Calculated properties

At the DFT (r2SCAN) level, Sn incorporated on the Sb sublattice (SnSb) in Sr2CdAsSb (Cmc21) (1 out of 6) (remark: doubtful) shows a substitution energy of 1.5 eV.
At the DFT (r2SCAN) level, the (10-10) surface of HfCrP (P-62m) (17.0 Å film) shows a density of states within about 0.2 eV of the Fermi level of 0.443 states/eV per atom, a spin polarisation near the Fermi level of -40.42 % and a largest spin moment on one atom of 2.851 μB.
At the DFT (r2SCAN) level, Se substituting for S (next to 1 Ge) in Ag2GeS3 (Cmc21) (1 in 24) shows a lattice constant a of 11.85 Å, a lattice constant b of 7.054 Å, a lattice constant c of 6.453 Å, a mean distance from the doped site to its nearest neighbour of 2.302 Å and a change in volume per atom of 0.512 %.
According to DFT (r2SCAN), BaMgGaSn2 (I-4m2) has an energy of formation of -0.5 eV per atom.
At the N12 level, Hf4AuGeN2(11-20) (P-6m2) (t_film = 8.0 Å) (remark: doubtful: it includes the strain energy of another functional's geometry) shows a surface energy of 2.0 J/m².
At the HISS level, Sb incorporated on the Se sublattice (SbSe) in Zn4S2SeTe (I-4) (1 out of 5) shows a calculated widest gap near the Fermi level of 1.511 eV, a calculated gap between filled and empty levels of 1.045 eV, a net spin moment of the cell of 1 μB and a largest spin moment on one atom of 0.283 μB.
At the hybrid DFT (HSE06) level, Cd incorporated on the In sublattice (CdIn) in InBiO2 (R-3m) (1 out of 7) (remark: doubtful) shows a substitution energy of 0.9 eV.
According to r2SCAN+SOC, Cs2TiClBr5 (I4mm) (remark: doubtful) has a mean electron mass of 2.55 electron masses.
At the QSGW level, tetragonal PbTiO3 (P4mm) shows a median energy of the optical transitions of 8.934 eV.
At the DFT (PBEsol) level, Ti4TaCo5(110) (P4/mmm) (t_film = 8.2 Å) shows a density of states within about 0.2 eV of the Fermi level of 0.828 states/eV per atom, a spin polarisation near the Fermi level of 8.25 % and a largest spin moment on one atom of 0.383 μB.
According to hybrid DFT (HSE06), Ti2VO4(100) (Fdd2) (t_film = 4.7 Å) (remark: doubtful) has an ionization potential of 3.9 eV.
According to DFT (r2SCAN), a neutral Zn vacancy (VZn) in CaAuZn2Ge (I4mm) (25 atoms/cell) has a mean outward shift of the defect site's first shell of neighbours of -0.008 Å and a largest shift of a host atom of 0.135 Å.
According to hybrid DFT (HSE06), VGaO2(11-20) (R-3m) (t_film = 5.5 Å) has a density of states within about 0.2 eV of the Fermi level of 0.169 states/eV per atom.
At the hybrid DFT (HSE06) level, Be5Zn5S8Te2 (Cm) shows a calculated widest gap near the Fermi level of 1.963 eV and a calculated gap between filled and empty levels of 1.963 eV.
At the DFT (PBEsol) level, Rh6NiAl5(010) (Cmmm) (t_film = 6.3 Å) shows a density of states within about 0.2 eV of the Fermi level of 0.769 states/eV per atom, a spin polarisation near the Fermi level of -22.42 % and a largest spin moment on one atom of 0.635 μB.
At the DFT-LDA level, C40 NbSi2 shows a density of states within about 0.2 eV of the Fermi level of 0.380 states/eV per atom.